Computed values

1. orthorhombic calcium mercury fluoride Ca2HgF6 (Immm): HSE06+BSE binding energy E_b of the lowest-energy direct exciton 1.698 eV, RI at 589 nm (incl. excitons) 1.656
2. orthorhombic Hf2CN (Pmmn): HISS calculated band-gap energy 0.00 eV
3. cubic intermetallic KSrMgIn (F-43m): r²SCAN+rVV10 (remark: doubtful: it includes the strain energy of another functional's geometry) ΔE_f -0.03 eV per atom
4. tetragonal intermetallic Zr5VAu2 (P-4m2): DFT-PBEsol (remark: not the ground state) mixing enthalpy with respect to Pm-3n V3Au and Pm-3n Zr3Au 42.36 meV/atom, polycrystalline Poisson's ratio ν (Hill average) 0.294, longitudinal acoustic velocity (polycrystalline average) 4.783 km s⁻¹, polycrystalline shear wave velocity 2.583 km s⁻¹, θ_D from the mean sound velocity 320.6 K
5. monoclinic Pb3GaIn2Zn2Sr2 (C2): DFT-HSE06 calculated band-gap energy 0.00 eV
6. t-Se, ε_biax = -2% in the (10-10) plane: r²SCAN+D3(BJ) c lattice constant 4.921 Å, calculated density 4.879 g/cc, mean nearest-neighbor separation 2.375 Å, distance from selenium to the closest atom in its first coordination shell 2.374 Å, distance from selenium to the furthest atom in its first coordination sphere 2.377 Å, ε_zz (z normal to the (10-10) plane) 3.609 %; vs measured: unstrained Se (P3121): a = 4.35, c = 4.95 Å (286 K); unstrained Se (hexagonal chains, P3121): density = 4.81 g/cm³ (298 K)
7. monoclinic titanium telluride TiTe3 (P21/m), under 2 GPa pressure: r²SCAN+D3(BJ) atomic volume 25.8 Å3/atom
8. Cd3SSe2 (P31m): DFT-r2SCAN (remark: without LO-TO splitting) highest-frequency Γ mode without LO–TO splitting 269 1/cm
9. Sr2BiF2 (I4/mmm): SevenNet-0 (machine-learned potential) G_H 16.93 GPa, polycrystalline Young's modulus (Hill) 44.58 GPa, C11 64.66 GPa, C12 38.16 GPa, C13 28.08 GPa, C33 52.16 GPa
10. cubic barium zirconium oxide Ba6ZrO8 (Fm-3m): LAK calculated band-gap energy 2.76 eV
11. Ni2Ta4S7O5 (Amm2): r²SCAN+rVV10 (remark: doubtful: it includes the strain energy of another functional's geometry) mixing enthalpy with respect to P42/mnm NiTa2O6 and P42/mnm NiTa2S6 134.7 meV/atom
12. Ga2Al2B3As7 (I-4m2): r²SCAN0+SOC calculated minimum vertical band gap 2.058 eV
13. Ru2NiAl3 (P-3m1), +4.5% biaxial strain in the (0001) plane, other dimensions held: DFT-HSE06 mean density of states in a window of roughly ±0.2 eV centred on E_F 0.198 states/eV per atom, strain energy per atom 72.13 meV/atom, avg. in-plane stress (+ = tension) 18.28 GPa
14. tetragonal intermetallic Cd2PtAg (P4/mmm): DFT-HSE06 mean density of states in a window of roughly ±0.2 eV centred on E_F 0.242 states/eV per atom
15. tetragonal intermetallic LaScRu (P4/nmm): DFT-r2SCAN ρλ along the c-axis 26.53 10⁻¹⁶ Ω m²
16. V4B2SnGe (P-6m2): DFT-PBEsol ρ(300 K) 28.7 μΩ·cm